Within HSE06, Zn on the Zr site in tetragonal ZrO<sub>2</sub> (remark: this charge state isn't settled) is found to have a distance between Zn and its nearest neighbor O in the +1 charge state of 1.97 Å, an off-center displacement of Zn (charge state +1) of 0.24 Å and an off-center displacement of Zn (charge state 0) of 0.17 Å.